DFT results

ZnBi2SnO6 (R3) by WC -> calculated energy band gap 3.0 eV
lonsdaleite Ge by HSE -> calculated energy band gap 0.3 eV
Na₃PBr₆ (Fm-3m), 1 GPa by HSE -> calculated energy band gap 2.8 eV
GaBPAs (R3m) by HSE06@PBE -> calculated energy band gap 1.4 eV
Ga₂AlPAs₂ (P3m1), -0.75% isotropic strain within the (11-20) plane by HSE06@PBE -> calculated energy band gap 1.8 eV
Ag₂In (P6₃/mmc), 10 GPa by PW91 -> calculated energy band gap 0.0 eV
LiI (Fm-3m), 1 GPa by r²SCAN -> calculated energy band gap 5.0 eV [expt.: LiI (Fm-3m) at ambient pressure: band gap 6.0 eV]
NaCl-type AgCl, -1.5% isotropic strain within the (110) plane by GW (G0W0 from PBE) -> calculated energy band gap 2.0 eV [expt.: unstrained AgCl (Fm-3m): band gap 3.3 eV (approximate)]
tetragonal SrC2 (I4/mmm) by GW (G0W0 from PBE) -> calculated energy band gap 3.4 eV
CdMgC₂S₆ (R-3) by HSE06@PBE -> calculated energy band gap 1.8 eV
SnGeTi₂O₈ (Pmmm), uniaxial strain ε = -0.8% along [001] by MS2 -> calculated energy band gap 1.8 eV
WMoGe₂Si₂ (Cm) by revTPSS -> calculated energy band gap 0.0 eV
layered LiCoO2 (R-3m), +1.5% uniaxial strain along [0001] by LDA -> calculated energy band gap 0.8 eV
Fe₃MnPtNi (P4mm), -2.25% biaxial strain parallel to (001), zero out-of-plane strain by GGA-PBEsol (remark: doubtful) -> calculated energy band gap 0.0 eV
ScCu₂InO₄ (P-3m1) by GGA-PBE -> calculated energy band gap 0.6 eV
Hf₃Zr₂S₅Te₅ (P3m1), +1.5% biaxial strain parallel to (0001), zero out-of-plane strain by r2SCAN+D3(BJ) -> calculated energy band gap 0.0 eV
Sn₃Bi₂ (Pn-3m), 0.5 GPa by GGA-PBEsol -> calculated energy band gap 0.0 eV
NaAgO (I4/mmm), uniaxial strain ε = -1% along [001] by HSE06@PBE -> calculated energy band gap 2.3 eV
WMoTe₄ (P2₁/m), +1.5% [100]/[010] shear strain by optB88-vdW -> calculated energy band gap 0.0 eV
In₃Sb₂As (P3m1), +0.75% [0001]/[11-20] shear strain by B3LYP (remark: doubtful: the run may have ended in a false, metastable or unconverged electronic or spin state) -> calculated energy band gap 0.5 eV
BaPO3 (P21/c) by HSE06@PBE -> calculated energy band gap 6.6 eV
Fe₃MnPt₃Ni (P2/m) by revTPSS -> calculated energy band gap 0.0 eV
PbB₂GeO₆ (R-3) by r²SCAN -> calculated energy band gap 4.3 eV
Pb₂HfSnO₆ (I4mm) by GGA-PBEsol -> calculated energy band gap 2.4 eV